{"compound": "CoSeO4·H2O", "space_group": "C2/c", "system": "at 300 K", "method": "r2SCAN+U", "frequency below which phonons contribute 90% of κL in 100 nm grains [cm-1]": 176}
{"compound": "Na2ZnB6O11", "space_group": "C2/c", "system": "at 300 K", "method": "r²SCAN", "frequency below which phonons contribute 50% of κL in 100 nm grains [cm-1]": 98, "frequency below which phonons contribute 90% of κL in 100 nm grains [cm-1]": 643}
{"compound": "monoclinic lithium carbonate", "system": "calculated at 300 K", "method": "r²SCAN", "frequency below which phonons contribute 50% of κL in 100 nm grains [cm-1]": 111, "frequency below which phonons contribute 90% of κL in 100 nm grains [cm-1]": 212}
{"compound": "IrSb3", "space_group": "Im-3", "system": "at 300 K", "method": "r²SCAN", "frequency below which phonons contribute 50% of κL in 100 nm grains [cm-1]": 66, "frequency below which phonons contribute 90% of κL in 100 nm grains [cm-1]": 141}
{"compound": "sodalite-type Mg4N12P6S", "system": "calculated at 600 K", "method": "r²SCAN", "frequency below which phonons contribute 50% of κL in 100 nm grains [cm-1]": 121, "frequency below which phonons contribute 90% of κL in 100 nm grains [cm-1]": 328}
{"compound": "GaO3PS", "space_group": "P1", "system": "calculated at 600 K", "method": "r²SCAN", "frequency below which phonons contribute 90% of κL in 100 nm grains [cm-1]": 140}
{"compound": "manganese(II) metaphosphate (MnP2O6)", "space_group": "C2/c", "system": "calculated at 300 K", "method": "r2SCAN+U", "frequency below which phonons contribute 90% of κL in 100 nm grains [cm-1]": 262}
{"compound": "Pt(SO4)2", "space_group": "C2/m", "system": "at 300 K", "method": "r2SCAN+rVV10", "frequency below which phonons contribute 50% of κL in 100 nm grains [cm-1]": 73, "frequency below which phonons contribute 90% of κL in 100 nm grains [cm-1]": 316}
{"compound": "Sr4Mg6F19", "space_group": "I23", "system": "at 300 K", "method": "r²SCAN", "frequency below which phonons contribute 50% of κL in 100 nm grains [cm-1]": 49, "frequency below which phonons contribute 90% of κL in 100 nm grains [cm-1]": 356}
{"compound": "barium selenate (BaSeO4)", "space_group": "P21/c", "system": "calculated at 300 K", "method": "r²SCAN", "frequency below which phonons contribute 50% of κL in 100 nm grains [cm-1]": 52}
{"compound": "skutterudite iridium triarsenide", "system": "calculated at 600 K", "method": "r²SCAN", "frequency below which phonons contribute 50% of κL in 100 nm grains [cm-1]": 75, "frequency below which phonons contribute 90% of κL in 100 nm grains [cm-1]": 162}
{"compound": "Y2(CN2)3", "space_group": "R-3c", "system": "at 300 K", "method": "r²SCAN", "frequency below which phonons contribute 90% of κL in 100 nm grains [cm-1]": 207}
{"compound": "CrCuF6", "space_group": "R-3", "system": "calculated at 600 K", "method": "r2SCAN+U", "frequency below which phonons contribute 50% of κL in 100 nm grains [cm-1]": 100, "frequency below which phonons contribute 90% of κL in 100 nm grains [cm-1]": 248}
{"compound": "A-site-ordered perovskite Cu3Fe4O12Sm", "system": "calculated at 300 K", "method": "r2SCAN+U", "frequency below which phonons contribute 50% of κL in 100 nm grains [cm-1]": 97, "frequency below which phonons contribute 90% of κL in 100 nm grains [cm-1]": 281}
{"compound": "B12Cs3H12I", "space_group": "R-3m", "system": "calculated at 300 K", "method": "r²SCAN", "frequency below which phonons contribute 90% of κL in 100 nm grains [cm-1]": 78}
{"compound": "H6NaRhSr", "space_group": "F-43m", "system": "calculated at 300 K", "method": "r²SCAN", "frequency below which phonons contribute 90% of κL in 100 nm grains [cm-1]": 134}
{"compound": "Cu7LaO12", "space_group": "Im-3", "system": "calculated at 300 K", "method": "r²SCAN", "frequency below which phonons contribute 50% of κL in 100 nm grains [cm-1]": 106, "frequency below which phonons contribute 90% of κL in 100 nm grains [cm-1]": 248}
{"compound": "CsO8PtS2", "space_group": "P-1", "system": "calculated at 300 K", "method": "r²SCAN", "frequency below which phonons contribute 50% of κL in 100 nm grains [cm-1]": 54}
{"compound": "C2Ca11N10", "space_group": "P42/mnm", "system": "calculated at 300 K", "method": "r²SCAN", "frequency below which phonons contribute 50% of κL in 100 nm grains [cm-1]": 157}
{"compound": "F19Sr4Zn6", "space_group": "I23", "system": "calculated at 300 K", "method": "r²SCAN", "frequency below which phonons contribute 50% of κL in 100 nm grains [cm-1]": 47, "frequency below which phonons contribute 90% of κL in 100 nm grains [cm-1]": 129}
{"compound": "F2H4N2Sn", "space_group": "C2/m", "system": "calculated at 300 K", "method": "r2SCAN+rVV10", "frequency below which phonons contribute 50% of κL in 100 nm grains [cm-1]": 92}
{"compound": "AgO24P6Sn4", "space_group": "P-1", "system": "calculated at 300 K", "method": "r²SCAN", "frequency below which phonons contribute 90% of κL in 100 nm grains [cm-1]": 189}
{"compound": "Lu3Ga5O12 garnet", "system": "calculated at 300 K", "method": "r²SCAN", "frequency below which phonons contribute 50% of κL in 100 nm grains [cm-1]": 53, "frequency below which phonons contribute 90% of κL in 100 nm grains [cm-1]": 194}
{"compound": "AgPd(SO4)2", "space_group": "C2/m", "system": "at 300 K", "method": "r²SCAN", "frequency below which phonons contribute 50% of κL in 100 nm grains [cm-1]": 75}